Calculated properties

Within PET-OMAD-S (machine-learned potential), NaCaCdP (#216) is found to have a Hill shear modulus of 18.70 GPa, an E_VRH of 48.27 GPa, a C11 of 64.95 GPa, a C12 of 25.15 GPa, a C44 of 17.94 GPa and a Poisson's ratio (Voigt–Reuss–Hill average) of 0.291.
Within DFT-PBEsol, V2NiPd5 (#139) is found to have a volume per atom of 13.7 Å3/atom.